| Formula | Symmetry | System | Method | Largest on-site spin moment [μ_B] |
|---|---|---|---|---|
| NiClI | R3m, No. 160 | - | r2SCAN+rVV10 | 1.450 |
| SbVTe4 | - | 2D slab | HSE06 | 1.787 |